| crystal | symmetry | method | result |
|---|---|---|---|
| Mg2Au9 | No. 12 | r²SCAN | states at Fermi level with spin-orbit coupling 0.26 per eV per atom |
| Y4InSnN2 | P-6m2 | r²SCAN | states at Fermi level with spin-orbit coupling 0.43 per eV per atom |
| Zr11Pt4Zn9 | No. 65 | r²SCAN | states at Fermi level with spin-orbit coupling 0.53 per eV per atom; cohesive energy with spin-orbit coupling 4.54 eV/atom |
| CaEu2IrO6 | No. 14 | r²SCAN | states at Fermi level with spin-orbit coupling 0.82 per eV per atom |
| Ag9Zn2Sn | No. 123 | r²SCAN | states at Fermi level with spin-orbit coupling 0.23 per eV per atom |
| Ta2Mn3Ni | No. 166 | r²SCAN | states at Fermi level with spin-orbit coupling 0.89 per eV per atom; cohesive energy with spin-orbit coupling 5.01 eV/atom |
| Pt6GaAl | No. 123 | r²SCAN | states at Fermi level with spin-orbit coupling 0.66 per eV per atom |
| Cu2ZnTe3 | No. 9 | r²SCAN+rVV10 | states at Fermi level with spin-orbit coupling 0.61 per eV per atom |
| Na2YOsO6 | P21/c | r²SCAN | states at Fermi level with spin-orbit coupling 0.30 per eV per atom; cohesive energy with spin-orbit coupling 5.17 eV/atom |
| Ti3C2Bi | No. 194 | r²SCAN | states at Fermi level with spin-orbit coupling 0.49 per eV per atom |
| La2PtSn2 | No. 12 | r²SCAN | states at Fermi level with spin-orbit coupling 0.63 per eV per atom |
| CaAu2Al | No. 194 | r²SCAN | states at Fermi level with spin-orbit coupling 0.36 per eV per atom |